{"compound": "PdAuS2", "space_group": "R-3m", "method": "r²SCAN", "free-carrier plasma frequency [eV]": 3.21, "rms Fermi velocity ⟨v_F²⟩^(1/2) [×10⁵ m/s]": 3.75, "product of electrical resistivity ρ and carrier mean free path λ [×10⁻¹⁶ Ω m²]": 20.1, "smallest intraband plasma frequency [eV]": 3.08, "largest principal value of ωp [eV]": 3.47, "ρλ product along the best axis [×10⁻¹⁶ Ω m²]": 16.7}
{"compound": "Ge1 Ir1 Pt1", "space_group": "No. 216", "method": "r²SCAN", "free-carrier plasma frequency [eV]": 7.32, "rms Fermi velocity ⟨v_F²⟩^(1/2) [×10⁵ m/s]": 10.4, "product of electrical resistivity ρ and carrier mean free path λ [×10⁻¹⁶ Ω m²]": 9.68}
{"compound": "Nb14 Rh1 Sn1", "space_group": "No. 65", "method": "r²SCAN", "free-carrier plasma frequency [eV]": 4.24, "rms Fermi velocity ⟨v_F²⟩^(1/2) [×10⁵ m/s]": 3.62, "product of electrical resistivity ρ and carrier mean free path λ [×10⁻¹⁶ Ω m²]": 10.7, "smallest intraband plasma frequency [eV]": 3.33, "largest principal value of ωp [eV]": 5.29, "ρλ product along the best axis [×10⁻¹⁶ Ω m²]": 6.88}
{"compound": "Au4 Ba2 Ga1 In2", "space_group": "No. 139", "method": "r²SCAN", "free-carrier plasma frequency [eV]": 4.96, "rms Fermi velocity ⟨v_F²⟩^(1/2) [×10⁵ m/s]": 7.73, "product of electrical resistivity ρ and carrier mean free path λ [×10⁻¹⁶ Ω m²]": 16.6, "smallest intraband plasma frequency [eV]": 4.83, "largest principal value of ωp [eV]": 5.20, "ρλ product along the best axis [×10⁻¹⁶ Ω m²]": 14.7}
{"compound": "Cu1 Ga5 Sc3", "space_group": "No. 189", "method": "r²SCAN", "free-carrier plasma frequency [eV]": 3.40, "rms Fermi velocity ⟨v_F²⟩^(1/2) [×10⁵ m/s]": 4.03, "product of electrical resistivity ρ and carrier mean free path λ [×10⁻¹⁶ Ω m²]": 17.8, "smallest intraband plasma frequency [eV]": 2.89, "largest principal value of ωp [eV]": 3.63, "ρλ product along the best axis [×10⁻¹⁶ Ω m²]": 15.9}
{"compound": "NbRh", "space_group": "Pmma", "method": "r²SCAN", "free-carrier plasma frequency [eV]": 6.11, "rms Fermi velocity ⟨v_F²⟩^(1/2) [×10⁵ m/s]": 4.90, "product of electrical resistivity ρ and carrier mean free path λ [×10⁻¹⁶ Ω m²]": 7.18, "smallest intraband plasma frequency [eV]": 5.41, "largest principal value of ωp [eV]": 6.55, "ρλ product along the best axis [×10⁻¹⁶ Ω m²]": 6.42}
{"compound": "Ge2 Ni8 Sb1", "space_group": "No. 12", "method": "r²SCAN", "free-carrier plasma frequency [eV]": 4.09, "rms Fermi velocity ⟨v_F²⟩^(1/2) [×10⁵ m/s]": 3.47, "product of electrical resistivity ρ and carrier mean free path λ [×10⁻¹⁶ Ω m²]": 11.0, "smallest intraband plasma frequency [eV]": 3.57, "largest principal value of ωp [eV]": 4.55, "ρλ product along the best axis [×10⁻¹⁶ Ω m²]": 9.35}
{"compound": "Ba2TiSeS3", "space_group": "Immm", "method": "r2SCAN+rVV10", "free-carrier plasma frequency [eV]": 0.46, "rms Fermi velocity ⟨v_F²⟩^(1/2) [×10⁵ m/s]": 2.50, "product of electrical resistivity ρ and carrier mean free path λ [×10⁻¹⁶ Ω m²]": 670, "smallest intraband plasma frequency [eV]": 0.01, "largest principal value of ωp [eV]": 0.59, "ρλ product along the best axis [×10⁻¹⁶ Ω m²]": 428}
{"compound": "Ca2 Pt4 Sn3", "space_group": "No. 64", "method": "r²SCAN", "free-carrier plasma frequency [eV]": 4.03, "rms Fermi velocity ⟨v_F²⟩^(1/2) [×10⁵ m/s]": 5.66, "product of electrical resistivity ρ and carrier mean free path λ [×10⁻¹⁶ Ω m²]": 18.4, "smallest intraband plasma frequency [eV]": 3.76, "largest principal value of ωp [eV]": 4.29, "ρλ product along the best axis [×10⁻¹⁶ Ω m²]": 17.3}
{"compound": "Al1 Co2 U2", "space_group": "No. 127", "method": "r²SCAN", "free-carrier plasma frequency [eV]": 2.57, "rms Fermi velocity ⟨v_F²⟩^(1/2) [×10⁵ m/s]": 2.38, "product of electrical resistivity ρ and carrier mean free path λ [×10⁻¹⁶ Ω m²]": 20.8, "smallest intraband plasma frequency [eV]": 2.33, "largest principal value of ωp [eV]": 2.99, "ρλ product along the best axis [×10⁻¹⁶ Ω m²]": 15.6}
{"compound": "Sr6RhIr", "space_group": "Amm2", "method": "r2SCAN+rVV10", "free-carrier plasma frequency [eV]": 2.57, "rms Fermi velocity ⟨v_F²⟩^(1/2) [×10⁵ m/s]": 3.81, "product of electrical resistivity ρ and carrier mean free path λ [×10⁻¹⁶ Ω m²]": 29.8, "smallest intraband plasma frequency [eV]": 2.05, "largest principal value of ωp [eV]": 3.08, "ρλ product along the best axis [×10⁻¹⁶ Ω m²]": 20.7}
{"compound": "W2Ru3Ir3", "space_group": "Pm", "method": "r²SCAN", "free-carrier plasma frequency [eV]": 4.80, "rms Fermi velocity ⟨v_F²⟩^(1/2) [×10⁵ m/s]": 5.65, "product of electrical resistivity ρ and carrier mean free path λ [×10⁻¹⁶ Ω m²]": 13.0, "smallest intraband plasma frequency [eV]": 4.76, "largest principal value of ωp [eV]": 4.84, "ρλ product along the best axis [×10⁻¹⁶ Ω m²]": 12.5}
{"compound": "Ag1 In1 Sn2 Sr1", "space_group": "No. 119", "method": "r²SCAN", "free-carrier plasma frequency [eV]": 2.97, "rms Fermi velocity ⟨v_F²⟩^(1/2) [×10⁵ m/s]": 5.96, "product of electrical resistivity ρ and carrier mean free path λ [×10⁻¹⁶ Ω m²]": 36.6, "smallest intraband plasma frequency [eV]": 2.74, "largest principal value of ωp [eV]": 3.08, "ρλ product along the best axis [×10⁻¹⁶ Ω m²]": 35.5}
{"compound": "Ca2Au", "space_group": "Pnma", "method": "r²SCAN", "free-carrier plasma frequency [eV]": 3.06, "rms Fermi velocity ⟨v_F²⟩^(1/2) [×10⁵ m/s]": 3.80, "product of electrical resistivity ρ and carrier mean free path λ [×10⁻¹⁶ Ω m²]": 21.5, "smallest intraband plasma frequency [eV]": 2.72, "largest principal value of ωp [eV]": 3.35, "ρλ product along the best axis [×10⁻¹⁶ Ω m²]": 19.4}
{"compound": "Cr2 Li3 Pa1 Te6", "space_group": "No. 12", "method": "r2SCAN+rVV10", "free-carrier plasma frequency [eV]": 1.35, "rms Fermi velocity ⟨v_F²⟩^(1/2) [×10⁵ m/s]": 2.49, "product of electrical resistivity ρ and carrier mean free path λ [×10⁻¹⁶ Ω m²]": 72.6, "smallest intraband plasma frequency [eV]": 0.66, "largest principal value of ωp [eV]": 1.68, "ρλ product along the best axis [×10⁻¹⁶ Ω m²]": 48.9}
{"compound": "Ba1 In2 Rh2", "space_group": "No. 12", "method": "r²SCAN", "free-carrier plasma frequency [eV]": 2.73, "rms Fermi velocity ⟨v_F²⟩^(1/2) [×10⁵ m/s]": 4.62, "product of electrical resistivity ρ and carrier mean free path λ [×10⁻¹⁶ Ω m²]": 33.1, "smallest intraband plasma frequency [eV]": 2.34, "largest principal value of ωp [eV]": 3.13, "ρλ product along the best axis [×10⁻¹⁶ Ω m²]": 26.8}